DFT results

With RPBE//rev-vdW-DF2, we obtain for SiH$_{3}$SiH$_{2}$ adsorbed on Si-terminated Mo$_{3}$Si(110) precovered with 14.8 F per nm² (lateral cell area: 1.35 nm²) (remark: the same calculation in rev-vdW-DF2 missed its lab check on clean surfaces; the surface itself rearranges; the layer rearranges into a higher form than its reference, and a lower one may exist; the layer has a lower arrangement that the search missed; may include a further rebuilding of the surface) a formation energy relative to SiH$_{4}$(g) and H$_{2}$(g) of 0.98 eV.
With RPBE//rev-vdW-DF2, we obtain for SiH3SiHSiH3 adsorbed on Si-terminated tetragonal WSi2(112) precovered with 14.5 Si per nm² (1.24 nm² cell) (remark: the same calculation in rev-vdW-DF2 missed its lab check on clean surfaces; an adsorbed state may be short-lived; the search may have missed a lower arrangement of the layer) a formation energy relative to SiH$_{4}$(g) and H$_{2}$(g) of -0.22 eV and an adsorption energy penalty vs. the clean surface (positive = weaker binding) of 0.09 eV.
Calculations on OH adsorbed on Ir(111) precovered with 7.8 CO per nm² (1.03 nm² cell) with rev-vdW-DF2 (remark: this method missed its lab check on clean surfaces) yield a formation energy relative to H$_{2}$O(g) and H$_{2}$(g) of 0.45 eV and an adsorption energy penalty vs. the clean surface (positive = weaker binding) of 0.25 eV.
With rev-vdW-DF2, we obtain for COOH on the Ru(10-15) surface at a trimethylenemethane precoverage of 2.2 nm⁻² (1.35 nm² cell, tmm: trimethylenemethane) (remark: this method missed its lab check on clean surfaces; the layer rearranges into a lower form than its reference; the search may have missed a lower arrangement of the layer) a formation energy E$_{f}$ with respect to gaseous H$_{2}$O, CH$_{4}$ and H$_{2}$ of 0.87 eV and an adsorption energy penalty vs. the clean surface (positive = weaker binding) of 0.10 eV.
With HSE, we obtain for Si on Hf's site near the interface of monoclinic HfO2(001) on amorphous SiO2 (3.9 Å into the monoclinic HfO2 from interface 1, at a site bonded to 7 O, Fermi level at the VBM of monoclinic HfO2, against Si and hcp Hf) (remark: one site in one model; a hybrid's energy for a metal is a doubtful reference; not checked against measurements) a formation energy (q = 0) of 4.10 eV, a formation energy (q = -1) of 9.09 eV and a formation energy (q = -2) of 13.95 eV.
Calculations on a near-interfacial Ti atom occupying one Si site in a stack of SiO$_{2}$ on the polar planes of 4H-SiC (1.3 Å into the 4H-SiC from interface 2, the C face, (000-1), of 4H-SiC against SiO2, at a site bonded to 4 C, Fermi level at the VBM of 4H-SiC, against hcp Ti and Si) with HSE (remark: one site in one model; includes a wider rearrangement of the stack; not converged with the cell's size; its depth differs with its charge; a hybrid's energy for a metal is a doubtful reference; not checked against measurements) yield a formation energy (q = -3) of 10.91 eV.
With optB88-vdW//rev-vdW-DF2, we obtain for adsorbed C atom on Rh(100) (remark: the same calculation in rev-vdW-DF2 missed its lab check) a formation energy relative to CH$_{4}$(g) and H$_{2}$(g) of 0.75 eV.
Calculations on interstitial oxygen near the interface between Si$_{4}$O$_{5}$N$_{2}$ and Si(001) (2.7 Å into the amorphous Si4O5N2 from interface 1, bonded to 1 N + 1 Si at charge 0, bonded to 2 Si at charge -2, Fermi level at the VBM of Si, against O2 molecules) with HSE (remark: one site in one model; not checked against measurements) yield a formation energy (q = 0) of 0.20 eV and a formation energy (q = -2) of 1.22 eV.